Computed values

Task: estimate the r2SCAN+rVV10 result for triclinic FeIn₂Te₃Se [P1, no. 1].
Answer: elastic constant (C45) 0.2 GPa, elastic constant (C46) 0.0 GPa and elastic constant (C56) 0.1 GPa

Q: What does r2SCAN give for TiTaNb3 [C2/m]?
A: The elastic constant (C44) is 52.5 GPa, the elastic constant (C55) is 49.1 GPa, the elastic constant (C66) is 21.0 GPa, the elastic constant (C15) is -1.9 GPa, the elastic constant (C25) is 2.1 GPa and the elastic constant (C35) is 2.6 GPa.

Q: What does r2SCAN+rVV10 give for monoclinic C₄H₄BrKN₂O₃ [P2₁/c, no. 14]?
A: The elastic constant (C11) is 46.6 GPa, the elastic constant (C12) is 14.9 GPa, the elastic constant (C13) is 15.0 GPa, the elastic constant (C22) is 24.2 GPa, the elastic constant (C23) is 13.0 GPa and the elastic constant (C33) is 39.7 GPa.

Task: estimate the r2SCAN+rVV10 result for C12H22O4Pb [P-1].
Answer: elastic constant (C44) 5.2 GPa, elastic constant (C55) 9.2 GPa, elastic constant (C66) 4.2 GPa, elastic constant (C14) -0.4 GPa, elastic constant (C15) -1.2 GPa and elastic constant (C16) 0.8 GPa

Task: estimate the r2SCAN result for La3Ru2Ge4 [C2/m].
Answer: elastic constant (C11) 119 GPa, elastic constant (C12) 78.8 GPa, elastic constant (C13) 51.3 GPa, elastic constant (C22) 147 GPa, elastic constant (C23) 52.0 GPa and elastic constant (C33) 184 GPa

Q: What does r2SCAN give for La8CuSn2 [C2/m]?
A: The elastic constant (C46) is 1.1 GPa.

Task: estimate the r2SCAN+rVV10 result for monoclinic lanthanum yttrium scandium selenide La₂YScSe₆ [P2₁/c, no. 14].
Answer: elastic constant (C46) 1.2 GPa

Q: What does r2SCAN give for LaMg5Cu2 [Immm]?
A: The elastic constant (C44) is 18.1 GPa, the elastic constant (C55) is 33.1 GPa and the elastic constant (C66) is 44.0 GPa.